Calculated properties

r2SCAN+SOC run on Pd3Ta (P6_3/mmc), (10-10) slab, 14.2-Å-thick slab finished: electronic density of states near the Fermi level (within about 0.2 eV) = 0.554 states/eV per atom
r2SCAN+SOC run on IrMg2Ca (Cmcm), (100) slab, 10.6-Å-thick slab (remark: doubtful) finished: electronic density of states near the Fermi level (within about 0.2 eV) = 0.490 states/eV per atom
GGA-PBEsol run on Ta3V2C5 (I4/mmm), (110) surface, 8.7 Å film finished: electronic density of states near the Fermi level (within about 0.2 eV) = 0.541 states/eV per atom
HSE run on Ag3Te (P6_3/mmc), (0001) slab, 7.1-Å-thick slab finished: electronic density of states near the Fermi level (within about 0.2 eV) = 0.191 states/eV per atom
GGA-PBEsol run on SnV2 (I4/mmm), (100) slab, 6.5-Å-thick slab (remark: doubtful) finished: electronic density of states near the Fermi level (within about 0.2 eV) = 1.090 states/eV per atom
r2SCAN+rVV10 run on Zn5Pd6Fe (C2/m), (100) slab, 13.0-Å-thick slab finished: electronic density of states near the Fermi level (within about 0.2 eV) = 0.378 states/eV per atom, spin polarization near the Fermi level = -31.50 %, largest on-site spin moment = 3.382 Bohr magnetons
HSE run on Pd4Te (P-421c), (001) surface, 5.7 Å film finished: electronic density of states near the Fermi level (within about 0.2 eV) = 0.435 states/eV per atom
r2SCAN+rVV10 run on NiNaO2 (Pmmn), (010) slab, 4.5-Å-thick slab (remark: doubtful: the average over energy may be far from the value at the Fermi level itself, and can even change the other way) finished: electronic density of states near the Fermi level (within about 0.2 eV) = 0.366 states/eV per atom
vdW-DF run on Al3CuSc2YGe2 (Amm2), (010) slab, 11.8-Å-thick slab finished: electronic density of states near the Fermi level (within about 0.2 eV) = 0.480 states/eV per atom
GGA-PBEsol run on Ti2Ni2GeSi (Pmc21), (010) surface, 14.0 Å film finished: electronic density of states near the Fermi level (within about 0.2 eV) = 0.690 states/eV per atom
r2SCAN+SOC run on Rh4Cu (I4/m) finished: electronic density of states near the Fermi level (within about 0.2 eV) = 1.126 states/eV per atom
optB88-vdW run on ScYMg (P4/nmm), (100) slab, 6.7-Å-thick slab finished: electronic density of states near the Fermi level (within about 0.2 eV) = 1.605 states/eV per atom